DFT results

Q: What does a hydrogen-like model (on r2SCAN's band mass) give for Li on Mg's site in MgGeAs2 (I-42d) (remark: a hydrogen-like estimate)?
A: The depth of the defect's deepest level from the nearer band edge is 0.03 eV and the dopant acceptor level above the VBM is 0.03 eV.